Calculated properties

According to PBEsol, tetragonal Pd-Au-In compound PdAuIn4 (P4/mmm) has a bulk modulus of 82 GPa.
According to PBEsol, triclinic tantalum hafnium niobium carbide (Ta2HfNbC2) (P-1) has a bulk modulus of 225 GPa.
At the BEEF-vdW level, SrBe2As2 (I4/mmm) shows a bulk modulus of 60 GPa.
According to PBEsol, monoclinic Sr4SeS5 (Cm) has a bulk modulus of 45 GPa.
According to PET-OMat-S+D3(BJ) (machine-learned potential), triclinic ZnIn3PTe4 (P1) has a bulk modulus of 34 GPa.
According to PET-OMat-S (machine-learned potential), hexagonal Y-Sc-Al compound YScAl6 (P-6m2) has a bulk modulus of 71 GPa.
At the PBEsol level, orthorhombic La-Ga compound La5Ga (Cmmm) (remark: doubtful: it relaxed to a cell whose proportions differ from the given one's by over 8%) shows a bulk modulus of 28 GPa.
At the PBEsol level, InGa4P4Sb (R3m) shows a bulk modulus of 71 GPa.
According to PET-OMat-S (machine-learned potential), cubic Zn-La-Sc-Cd compound ZnLaScCd (F-43m) has a bulk modulus of 52 GPa.
According to PET-OMAD-S (machine-learned potential), Al4P2AsSb (I-4) has a bulk modulus of 69 GPa.
According to PBEsol, tetragonal V-Ir-Al compound V2Ir3Al (P4/mmm) has a bulk modulus of 279 GPa.
According to PET-MAD-S 1.6 (machine-learned potential), cubic Ti-Ir-Cd-Al compound TiIrCdAl (F-43m) has a bulk modulus of 157 GPa.
According to HSE06, triclinic gold bismuth tungsten oxide (AuBiW2O8) (P-1) has a bulk modulus of 99 GPa.
At the HSE06 level, K2AgLiTeSe (I212121) shows a bulk modulus of 24 GPa.
According to PBEsol, tetragonal Zr-In-Al compound ZrInAl2 (I-4m2) has a bulk modulus of 101 GPa.
According to PBEsol, orthorhombic zirconium nickel phosphide (Zr2NiP) (Amm2) has a bulk modulus of 165 GPa.